Simulation summary

[SCAN] titanium dioxide-II (space group Pbcn, #60), (001)-oriented surface, d_slab = 9.9 Å: electron affinity = 4.5 eV [measured: TiO2 (rutile, P42/mnm): electron affinity 3.9 eV (approximate)]
[r²SCAN] V2ClF2Br3, sheet (remark: doubtful): electron affinity = 6.1 eV
[PBE] GeSi5 (space group Imm2), (010) surface, 5.8 Å film, hydrogen-capped: electron affinity = 3.1 eV
[LDA] germanium telluride, free-standing 2D crystal: electron affinity = 3.7 eV
[PBE] MgO (space group F-43m), (110) surface, 11.4 Å film: electron affinity = 2.7 eV [measured: MgO (Fm-3m): electron affinity 0.85 eV]
[HSE06@PBE] HfPtS4 (space group P2/m), sheet, 1 layer: electron affinity = 4.9 eV
[PBEsol] hafnium titanate (space group C2/m, #12), (001)-oriented surface, d_slab = 14.5 Å: electron affinity = 3.9 eV
[PBEsol] Cd4HgTe5 (space group Imm2), (100) surface, 4.6 Å film: electron affinity = 3.5 eV
[HSE06] InSc2N3 (space group P3m1, #156), (11-20)-oriented surface, d_slab = 6.9 Å: electron affinity = 2.4 eV
[optB88-vdW] SnGe2Se2Te (space group P3m1, #156), (11-20)-oriented surface, d_slab = 6.2 Å: electron affinity = 4.4 eV
[r²SCAN] GaAlS3 (space group C2/m, #12), (100)-oriented surface, d_slab = 15.1 Å: electron affinity = 5.3 eV
[PBEsol] In2NAs (space group P3m1, #156), (11-20)-oriented surface, d_slab = 5.8 Å: electron affinity = 4.6 eV